DFT results

According to r2SCAN, NaRuO2 (No. 12) has a width of the photon-energy interval showing hyperbolic behaviour of 0.23 eV, a CIE 1976 a,b chroma of 15, a lightness in CIE L*a*b* colour space of 44, a colour coordinate a* of 7, a CIE b* of -14 and a total solar absorptance of a smooth, flat surface of 74 %.
At the r2SCAN level, Li2Hg (No. 191) shows a width of the photon-energy interval showing hyperbolic behaviour of 0.23 eV, a CIE 1976 a,b chroma of 1, a lightness in CIE L*a*b* colour space of 94, a colour coordinate a* of 0.00, a CIE b* of 1 and a minimum ħω_p over polarizations of 6.64 eV.
At the r2SCAN level, ScMg6AlB4 (No. 187) shows a width of the photon-energy interval showing hyperbolic behaviour of 0.00 eV, a CIE 1976 a,b chroma of 3, a lightness in CIE L*a*b* colour space of 91, a colour coordinate a* of 0.00, a CIE b* of 3 and a minimum ħω_p over polarizations of 3.11 eV.
At the r2SCAN level, NbW2B4 (Immm) shows a width of the photon-energy interval showing hyperbolic behaviour of 0.00 eV, a CIE 1976 a,b chroma of 8, a lightness in CIE L*a*b* colour space of 86, a colour coordinate a* of -2, a CIE b* of 7 and a minimum ħω_p over polarizations of 5.89 eV.
At the r2SCAN+rVV10 level, Y4HgTe3 (Pm-3m) shows a width of the photon-energy interval showing hyperbolic behaviour of 0.00 eV, a CIE 1976 a,b chroma of 9, a lightness in CIE L*a*b* colour space of 58, a colour coordinate a* of 8, a CIE b* of -2 and a minimum ħω_p over polarizations of 2.89 eV.
According to r2SCAN, LiBaIn4 (Pmma) has a width of the photon-energy interval showing hyperbolic behaviour of 0.00 eV, a CIE 1976 a,b chroma of 2, a lightness in CIE L*a*b* colour space of 88, a colour coordinate a* of 0.00, a CIE b* of -1 and a minimum ħω_p over polarizations of 2.73 eV.
At the r2SCAN level, CaPtSi (No. 14) shows a width of the photon-energy interval showing hyperbolic behaviour of 0.00 eV, a CIE 1976 a,b chroma of 3, a lightness in CIE L*a*b* colour space of 76, a colour coordinate a* of 3, a CIE b* of 2 and a minimum ħω_p over polarizations of 2.04 eV.
According to r2SCAN, Li2Pd2Al (No. 166) has a width of the photon-energy interval showing hyperbolic behaviour of 0.00 eV, a CIE 1976 a,b chroma of 5, a lightness in CIE L*a*b* colour space of 83, a colour coordinate a* of 1, a CIE b* of 5 and a minimum ħω_p over polarizations of 5.82 eV.
According to r2SCAN, AgO (No. 180) has a width of the photon-energy interval showing hyperbolic behaviour of 0.00 eV, a CIE 1976 a,b chroma of 14, a lightness in CIE L*a*b* colour space of 63, a colour coordinate a* of 10, a CIE b* of -10 and a minimum ħω_p over polarizations of 3.25 eV.
At the r2SCAN+rVV10 level, HgPd2Se3 (No. 164) shows a width of the photon-energy interval showing hyperbolic behaviour of 0.00 eV, a CIE 1976 a,b chroma of 3, a lightness in CIE L*a*b* colour space of 80, a colour coordinate a* of 2, a CIE b* of -3 and a minimum ħω_p over polarizations of 1.44 eV.
At the r2SCAN level, NiPt2Zn3Sn3 (I-4m2) shows a width of the photon-energy interval showing hyperbolic behaviour of 0.00 eV, a CIE 1976 a,b chroma of 15, a lightness in CIE L*a*b* colour space of 79, a colour coordinate a* of 7, a CIE b* of 13 and a minimum ħω_p over polarizations of 6.27 eV.
According to r2SCAN, SrCu2Sb2 (P4/nmm) has a width of the photon-energy interval showing hyperbolic behaviour of 0.54 eV, a CIE 1976 a,b chroma of 11, a lightness in CIE L*a*b* colour space of 69, a colour coordinate a* of -3, a CIE b* of -10 and a minimum ħω_p over polarizations of 2.50 eV.
According to r2SCAN, Li2Mg2In (R3m) has a width of the photon-energy interval showing hyperbolic behaviour of 0.00 eV, a CIE 1976 a,b chroma of 9, a lightness in CIE L*a*b* colour space of 85, a colour coordinate a* of 5, a CIE b* of -7 and a minimum ħω_p over polarizations of 5.40 eV.
According to r2SCAN, LuSc2Te3 (No. 194) has a width of the photon-energy interval showing hyperbolic behaviour of 0.00 eV, a CIE 1976 a,b chroma of 26, a lightness in CIE L*a*b* colour space of 55, a colour coordinate a* of 25, a CIE b* of 8 and a minimum ħω_p over polarizations of 2.86 eV.
According to r2SCAN, B20 PdAl has a width of the photon-energy interval showing hyperbolic behaviour of 0.00 eV, a CIE 1976 a,b chroma of 12, a lightness in CIE L*a*b* colour space of 75, a colour coordinate a* of 11, a CIE b* of 4 and a minimum ħω_p over polarizations of 4.23 eV.
At the r2SCAN level, NiB (Cmcm) shows a width of the photon-energy interval showing hyperbolic behaviour of 0.00 eV, a CIE 1976 a,b chroma of 2, a lightness in CIE L*a*b* colour space of 77, a colour coordinate a* of -2, a CIE b* of 1 and a minimum ħω_p over polarizations of 4.35 eV.
At the r2SCAN level, SrAlSi (P-6m2) shows a width of the photon-energy interval showing hyperbolic behaviour of 0.12 eV, a CIE 1976 a,b chroma of 7, a lightness in CIE L*a*b* colour space of 67, a colour coordinate a* of -7, a CIE b* of -3 and a minimum ħω_p over polarizations of 3.23 eV.
According to r2SCAN+rVV10, Hg9O (No. 166) has a width of the photon-energy interval showing hyperbolic behaviour of 0.00 eV, a CIE 1976 a,b chroma of 7, a lightness in CIE L*a*b* colour space of 80, a colour coordinate a* of 4, a CIE b* of -6 and a minimum ħω_p over polarizations of 4.44 eV.
According to r2SCAN+rVV10, LuHI (R-3m) has a width of the photon-energy interval showing hyperbolic behaviour of 0.00 eV, a CIE 1976 a,b chroma of 10, a lightness in CIE L*a*b* colour space of 62, a colour coordinate a* of -5, a CIE b* of -9 and a total solar absorptance of a smooth, flat surface of 72 %.
At the r2SCAN level, Ca3Ni4As4 (No. 187) shows a width of the photon-energy interval showing hyperbolic behaviour of 0.67 eV, a CIE 1976 a,b chroma of 12, a lightness in CIE L*a*b* colour space of 78, a colour coordinate a* of -1, a CIE b* of 11 and a minimum ħω_p over polarizations of 2.35 eV.
At the r2SCAN level, SnSb2Te (No. 166) shows a width of the photon-energy interval showing hyperbolic behaviour of 0.00 eV, a CIE 1976 a,b chroma of 0.00, a lightness in CIE L*a*b* colour space of 94, a colour coordinate a* of 0.00, a CIE b* of 0.00 and a minimum ħω_p over polarizations of 2.24 eV.
At the r2SCAN level, NiAuAl4 (No. 141) shows a width of the photon-energy interval showing hyperbolic behaviour of 0.00 eV, a CIE 1976 a,b chroma of 29, a lightness in CIE L*a*b* colour space of 72, a colour coordinate a* of 27, a CIE b* of 8 and a minimum ħω_p over polarizations of 7.11 eV.
According to r2SCAN, NaCa2Mg5Pd2 (No. 127) has a width of the photon-energy interval showing hyperbolic behaviour of 0.00 eV, a CIE 1976 a,b chroma of 11, a lightness in CIE L*a*b* colour space of 90, a colour coordinate a* of -2, a CIE b* of 11 and a minimum ħω_p over polarizations of 4.60 eV.
At the r2SCAN level, Mo4TcSiB2 (No. 140) shows a width of the photon-energy interval showing hyperbolic behaviour of 0.00 eV, a CIE 1976 a,b chroma of 9, a lightness in CIE L*a*b* colour space of 80, a colour coordinate a* of 4, a CIE b* of 8 and a minimum ħω_p over polarizations of 4.36 eV.